First-principles data

MgLu4Pd2Zn (R-3m) was studied in DFT-PBE, where its DOS near EF (about ±0.2 eV) equals 0.533 states/eV per atom.
Within optB88-vdW, Fe4CoPt2Ni (Cm) is found to have a DOS near EF (about ±0.2 eV) of 0.882 states/eV per atom, a spin polarisation in the vicinity of the Fermi level of -34.48 % and a max. atomic spin moment ms of 2.708 Bohr magnetons.